Calculated properties

| Formula | Case | Theory | Remark | Hole barrier from the Fermi level to the oxide's VBM [eV] |
|---|---|---|---|---|
| O-enriched TiN(111)/a-HfO2/TiN(111) stack (+5.2 O/nm²) | interface no. 1 | DFT (PBEsol) | one small model of the interface; the same calculation in HSE06 failed its lab check on electron barriers | 3.56 |
| a stack of amorphous SiO2 between TiN(001) electrodes with 1.7 more O per nm² | interface 2 | r2SCAN meta-GGA | one small model of the interface; the same calculation in HSE06 failed its lab check on electron barriers | 3.78 |
| amorphous Al2O3 layer between Pt(111) electrodes | interface no. 2 | LAK | one small model of the interface; run without spin; the same calculation in HSE06 failed its lab check on electron barriers | 2.35 |
| a stack of orthorhombic Hf0.5Zr0.5O2 between TiN(111) electrodes with 5.6 more O per nm² | interface 2 | HSE06 hybrid DFT | one small model of the interface; run without spin; this method failed its lab check on electron barriers | 4.61 |